{"formula": "Ag5V2", "sg": "I4/mmm, no. 139", "case": "on the lattice of Ti2Ag5", "xc": "PBEsol", "reflectance (589 nm) [%]": 65.24, "optical constant n at 589 nm": 2.201, "589 nm extinction coefficient": 3.883, "optical constant n at 193 nm": 0.871, "193 nm extinction coefficient": 1.665}
{"formula": "Ru2As3Bi", "sg": "Pm, no. 6", "xc": "r2SCAN", "volumetric mass density [g/cm3]": 9.422, "average nearest-neighbour interatomic distance [Å]": 2.488, "a [Å]": 5.634, "cell length b [Å]": 3.102, "unit-cell parameter c [Å]": 6.417, "lattice parameter β (conventional cell) [deg]": 92.18}